First-principles data

We ran HISS on V_O near the a-Al2O3/β-Ga2O3(-201) interface (in the amorphous Al2O3, 1.1 Å away from interface 1) (remark: one site in one model; shallow levels aren't counted; a lower structure may be missing) and found that its stable charge with the Fermi level at the VBM of β-Ga2O3 is 2 e and its stable charge with the Fermi level at the CBM of β-Ga2O3 is 0.00 e.